Simulation summary

formula, system, functional, remark, result
"hydroxylated monoclinic HfO2(-111), with 2.3 terminal OH and 2.3 bridging OH per nm²", "Cl atom (bonded to Hf of the surface) of intact adsorbed SOCl2, coverage 0.76 per nm²", r2SCAN+rVV10, "partly dissociated, with a bond stretched by over 18%; at best metastable, as a reacted form is lower", chlorine–hafnium bond distance to the surface 2.53 Å; height z (z = 0 at the top heavy atom of the adsorbate-free surface) 0.9 Å
a-InGaZnO4 (6.9 OH/nm²), "Cl atom (in Cl2HHfO; bonded to Hf; accepting an H bond from O; one of 2 alike) of the adsorbed product of the step O-HfCl3* + H2O → O-HfCl2(OH)* + HCl (earlier: HfCl4 binds at O-H and loses Cl as HCl), coverage = 0.86/nm2", r2SCAN+rVV10, "one small patch, and a learned potential made the glass; the surface is metastable, as it has a lower form; the product may have lower forms", d(Cl–Hf) 2.49 Å; r(H···A) as hydrogen-bond acceptor from O–H 2.38 Å; height z (z = 0 at the top heavy atom of the adsorbate-free surface) 0.6 Å